gas-phase dissociative ionization e⁻ + GeH2(OMe2) → GeH(OMe2) + H⁺ + 2 e⁻ | B2GP-PLYP-D3(BJ)//ωB97X-D3(BJ) (remark: not checked against measurements) | 0 K thermochemical threshold energy: 16.51 eV
O at an interstitial site in amorphous In-Zn oxide (In:Zn = 1:3 at. ratio), at a site where it rests at charge 0 as a peroxide ion, with O bonded to Zn at 2.06 Å, Zn at 2.06 Å, In at 2.40 Å, and O bonded to Zn at 1.96 Å, Zn at 2.16 Å, Zn at 2.24 Å | HSE06 (relaxed in HSE06) (remark: a learned potential made the glass; not checked against measurements, and a related check on crystals missed; one site in one model; includes a lasting rearrangement of the glass; a lower form of another sort isn't counted) | effective U parameter (correlation energy): -1.81 eV
Hf0.5Zr0.5O2 (polar orthorhombic Pca2₁) doped with Mg on 3.12% of the cation sublattice and charge-balanced by vacancies on 1.56% of O sites, in-plane lattice fixed to the polar phase's (111) plane at +2% biaxial strain, most stable orientation of this phase, one Zr16Hf15MgO63 special quasirandom structure | r2SCAN+rVV10 (remark: not checked against measurements) | theoretical energy gap (counting any defect levels): 4.09 eV
α-cristobalite SiO2(101) surface with 4.9 single silanol groups per nm², band of the antisymmetric C-H stretch of CH3 bonded to N (the 3rd highest in wavenumber of 3 such; 2 modes per cell) at the reacting site after the step O-H* + Mo(NtBu)2(NMe2)2 → O-Mo(NtBu)2(NMe2)* + HNMe2, supercell cross-section 1.6 nm² | r2SCAN+rVV10 (remark: the product may have lower forms) | bond length averaged over the stretching bonds: 1.098 angstrom | bond-parallel Cartesian force constant k∥ between the two bonded atoms: 28.4 eV/Å²
an isolated pair of neutral Se and Hf atoms, lowest electronic state found, head-on collision, by centre-of-mass energy | scalar-relativistic CCSD(T) (remark: not checked against measurements) | minimum interatomic separation R_min in a collision at 1000 eV: 0.671 angstrom
wurtzite AlN with C on 4.17% of the anion sites and O on 4.17% of the anion sites, stress-free, Al48C2N44O2 cell | LDA (remark: not checked against measurements) | unit-cell parameter a: 3.096 angstrom | c lattice parameter: 4.949 angstrom
shorted PbZr0.5Ti0.5O3-based FeCAP (P4mm phase, (001) orientation) with Pt(001) electrodes, 17 cation planes thick, ending in (Zr,Ti)O2, ordered alloy, fcc Pt strained to fit the film, abrupt single-domain model | spin-polarized r2SCAN+rVV10 on geometries relaxed without spin (remark: the same calculation in HSE06 missed its lab check) | EC − EF at the interface that the polarisation points away from: 1.48 eV | electron injection barrier at the electrode to which the polarization points: 1.06 eV | depth of the valence-band maximum below the electrode Fermi level (P away from the interface): 1.33 eV | EF − EV at the interface that the polarisation points towards: 1.74 eV
B4 ZnO, point defect Si_Zn, in the q = +2 charge state | PBEsol | on-site spring constant k_min of silicon in the most compliant direction: 35.7 eV/Å² | middle eigenvalue of the on-site force-constant matrix of Si: 36.8 eV/Å² | on-site force constant of Si along the stiffest direction: 36.8 eV/Å²
O-deficient site (V_O) with 2 F added, close to the a-HfO2/a-In3GaZn2O8 interface, in the amorphous HfO2, 0.1 Å away from interface 1 | HSE06 (remark: one site in one model; a lower structure may be missing; not checked against measurements) | DFT reaction energy of passivation against F2 molecules, EF at mid-gap in amorphous In3GaZn2O8 (negative values exothermic): -4.93 eV | passivation reaction energy ΔE (reactants 2 HF, product H2, negative if exothermic), EF at amorphous In3GaZn2O8 midgap: 0.88 eV
rutile TiO2 with 2 Ti replaced by Al and 1 oxygen vacancy in a supercell of 8 formula units, most stable candidate in the search, 0% biaxially strained (110) layer with Cm symmetry, rutile prototype axes with b ≥ a, monodomain at 0 K with no strain relaxation | r2SCAN+rVV10 with PBEsol's Born charges and ε∞ (remark: this method missed its lab check; undoped rutile TiO2 comes out much too soft) | out-of-plane dielectric constant between fields of ±1 MV/cm: 31.2 | induced polarization along the film normal at E = 1 MV/cm (stiffer bias polarity): 2.50 μC/cm² | stored energy density at an out-of-plane field of 1 MV/cm in the stiffer direction: 1.22 J/cm³
BI + Br channel of gas-phase BBrI dissociation | PBE0-D3(BJ)//ωB97X-D3(BJ) (remark: not checked against measurements) | energy required to break the bond at T = 0 K: 3.25 eV
product complex of the gas-phase protolysis Mo(CH2CHCH2)Cp(CO)2 + HI → Mo(CH2CHCH2)I(CO)2 + CpH, in the singlet electronic state | ωB97X-D3(BJ) | ΔS(298 K, 1 bar) relative to separated reactants: -151.5 J/(mol K) | net charge of the first reactant fragment from Hirshfeld population analysis: 0.27 e
product complex of the gas-phase ligand exchange ScCl3 + Al(N(CH3)2)3 → Sc(N(CH3)2)Cl2 + Al(N(CH3)2)2Cl, in the singlet electronic state | PBE0-D3(BJ)//ωB97X-D3(BJ) (remark: not checked against measurements) | ΔH(298 K) relative to separated reactants: -257.7 kJ/mol
AlH(CH3)(ads) → AlH(ads) + CH3(ads) on γ-TiAl(110) with Al termination | harmonic transition-state theory on rev-vdW-DF2 (remark: this method missed its lab check on barriers; no saddle was found on the path) | base-10 logarithm of the forward reaction rate constant in s⁻¹ at 200 °C: 8.2 | base-10 logarithm of the forward reaction rate constant in s⁻¹ at 300 °C: 9.1 | base-10 logarithm of the forward reaction rate constant in s⁻¹ at 400 °C: 9.8 | log10 of the reverse reaction rate per site in s⁻¹ at unit coverages and 300 °C: 11.7
zinc-blende SiC, point defect C_i, 3C polytype, charge 0, spin 1, about D2d symmetry, nucleus: C with 1 C at 1.37 Å and 2 Si at 1.78 Å, part of the defect and with the most spin, mean of 2 alike | HSE06 | carbon-13 contact hyperfine coupling: 19.1 MHz | ¹³C anisotropic hyperfine parameter b (A∥ = a + 2b): 27.5 MHz | integrated spin magnetization in the atom's Voronoi volume: 0.690 electrons | net s-electron spin within the atom's projector augmented-wave sphere: 0.018 electrons | atomic p spin population ρp (PAW sphere): 0.366 electrons
gaseous PI3, name: phosphorus triiodide | r2SCAN-D4//ωB97X-D3(BJ) (remark: not checked against measurements) | adiabatic ionization potential: 8.44 eV | vertical electron affinity (VEA): 1.23 eV | adiabatic electron affinity (AEA): 2.22 eV | anion VDE: 2.98 eV
cubic W [Im-3m], uniaxial strain ⊥ (100), zero transverse strain | r²SCAN (remark: past the first instability in r2SCAN) | ΔV/V0 at 18% tensile strain: 18.0 % | ΔV/V0 at 21% tensile strain: 21.0 % | ΔV/V0 at 24% tensile strain: 24.0 % | ΔV/V0 at 27% tensile strain: 27.0 % | ΔV/V0 at 30% tensile strain: 30.0 % | ΔV/V0 at 33% tensile strain: 33.0 %
Cr(CO)6 on beta-Si3N4 (0001) having 6.0 NH2/nm² plus 6.0 NH/nm², associative (non-dissociative) adsorption at 0.67 nm⁻² | r2SCAN+rVV10 | adsorbate charge state from Bader charge analysis (net charge, electron gain negative): -0.03 e | E_vac(after adsorption) − E_vac(before adsorption): 0.12 eV
gaseous SnMe2(NH2)2, name: diamidodimethyltin | binary-encounter-Bethe (BEB) theory on Hartree-Fock orbitals with an ωB97M-V threshold (remark: not checked against measurements) | total electron-impact ionization cross section at 70 eV: 14.9 Å² | total electron-impact ionization cross section at 100 eV: 14.4 Å² | total electron-impact ionization cross section at 200 eV: 11.3 Å² | total electron-impact ionization cross section at 500 eV: 6.54 Å² | total electron-impact ionization cross section at 1000 eV: 3.94 Å²
gas-phase dissociation Zr(NHMe)(OMe)3 → Zr(NHMe)(OMe)2 + OCH3 | ωB97M-V//ωB97X-D3(BJ) (remark: not checked against measurements) | energy required to break the bond at T = 0 K: 4.81 eV
vacant In site in freestanding monolayer InSe | HSE06 (remark: not checked against measurements) | neutral-state formation energy with the In chemical potential set to elemental solid In: 3.07 eV | ΔEf, neutral charge state, In-rich conditions: 3.07 eV | ΔEf, neutral charge state, Se-rich conditions: 1.78 eV
C-type Y2O3, point defect Hf_Y, minimum-energy configuration at every charge state | HSE06 (remark: not checked against measurements) | relaxation volume ΔV_rel of the -1 charge state, Fermi energy at the valence band edge: -0.3 Å³ | relaxation volume ΔV_rel of the -1 charge state, Fermi energy at the conduction band edge: -4.9 Å³ | minimum dE_f/dε over defect orientations for biaxial tensile strain in the (001) plane, q = -1, EF at the VBM: -7 meV/% | maximum dE_f/dε over defect orientations for biaxial tensile strain in the (001) plane, q = -1, EF at the VBM: 8 meV/% | minimum ∂E_form/∂ε over orientations, uniaxial tension along [110] with lateral relaxation, charge state -1, Fermi level at Ev: -37 meV/% | upper limit over orientations of the formation energy vs. tensile strain slope, uniaxial stress along [110], charge -1, Fermi energy at the valence band edge: 43 meV/%
gas-phase fragmentation of the RuI2⁻ anion to RuI⁻ and atomic iodine | ωB97M-V//ωB97X-D3(BJ) (remark: not checked against measurements) | E_diss at 0 K: 4.16 eV
HfO2 (polar orthorhombic Pca2₁) doped with Ca on 6.25% of the cation sublattice and charge-balanced by vacancies on 3.12% of O sites, ε_biax = -2%, (111) film, one Hf30Ca2O62 SQS, monodomain, axes: 1 long, 3 along P (P = 0 in fluorite) | PBEsol (remark: not checked against measurements) | elastic tensor component C11: 392 GPa | elastic tensor component C22: 372 GPa | elastic tensor component C33: 372 GPa | elastic tensor component C23: 132 GPa | elastic tensor component C13: 136 GPa | elastic tensor component C12: 167 GPa
amorphous MoO3 with an OH density of 4.1 nm⁻², as a model of native Mo oxide, reaction SiMe3(NMe2) → SiMe3* + NMe2* (SiMe3(NMe2) = (dimethylamino)trimethylsilane), simulation cell cross-section 1.46 nm² | r2SCAN+rVV10 (remark: one patch of a glass that a learned potential made) | dTS(Si–O) of the bond formed in the reaction: 1.87 angstrom | dTS(N–Mo) of the bond formed in the reaction: 2.18 angstrom | dTS(Si–N) of the bond cleaved in the reaction: 2.11 angstrom | lower bound for the imaginary normal-mode frequency of the first-order saddle point: 78 1/cm
clean Mo(110), C atom (bonded to 2 H, O and C) of intact adsorbed BuOH, at a coverage of 0.89/nm² | PBEsol ΔSCF on r2SCAN+rVV10 geometries (remark: not checked against measurements) | core-level C 1s binding-energy shift (relative to C bonded to 2 H, O and C in gaseous BuOH, after adding the adsorbate-free surface's work function): -0.70 eV
interstitial O in amorphous In-Ga oxide (In:Ga = 1:1), at a site where it rests at charge 0 as a peroxide ion, with O bonded to Ga at 1.97 Å, In at 2.23 Å, In at 2.53 Å, and O bonded to Ga at 1.85 Å, In at 2.34 Å, Fermi level at the conduction band minimum, against ½O2 | r²SCAN (remark: a learned potential made the glass; not checked against measurements, and a related check on crystals missed; a single hole may be bound too weakly; one site in one model) | formation energy of the defect in the -1 charge state: 0.21 eV
gaseous ZrF2Cl2⁻, doublet, anion of: dichlorodifluorozirconium | ωB97X-D3(BJ) | centre-to-ligand Zr–F distance: 1.965 angstrom | centre-to-ligand Zr–Cl distance: 2.454 angstrom | ∠Cl–Zr–Cl: 139 degrees | bond angle ∠(Cl–Zr–F): 97 degrees | ∠F–Zr–F: 138 degrees
the gas-phase dissociative electron attachment e⁻ + (SiF3)2O → SiF3OSiF2 + F⁻, parent molecule: hexafluorodisiloxane | r2SCAN-D4//ωB97X-D3(BJ) (remark: not checked against measurements) | 0 K thermochemical threshold energy: 3.57 eV
Si dangling bond backed by three C near the nitrided SiO2/4H-SiC interface on the polar faces, 0.7 Å into the 4H-SiC from interface 1, the Si face, (0001), of 4H-SiC against nitrided SiO2, total charge 0, reaction: Si• + H2 → Si-H + H | HSE06 (remark: one path at one site in one model; this method missed its lab check) | initial-state energy on the reaction path, measured from the bare neutral dangling bond and isolated H2: 0.24 eV | ETS − E(DB⁰) − E(H2, gas): 0.85 eV | ΔE of reaction, isolated reactants to isolated products: 0.68 eV
gaseous RuF3⁺, triplet, cation of: ruthenium trifluoride | PBE0-D3(BJ)//ωB97X-D3(BJ) (remark: the singlet is spin-contaminated, so the true gap is probably about twice this; a ground state's spin is unsure) | ΔE_elec(singlet − triplet): 0.34 eV
diamond (C), nearest-neighbor C_i–C_i pair, charge -1, spin 1/2, about C1 symmetry, nucleus: C with 3 C at 1.36 to 1.43 Å, part of the defect, 2.21 Å from the atom with the most spin | r2SCAN on HSE06 geometries (remark: in a test radical the isotropic part was over 25% off the all-electron value) | carbon-13 contact hyperfine coupling: 166 MHz | ¹³C anisotropic hyperfine parameter b (A∥ = a + 2b): 30.5 MHz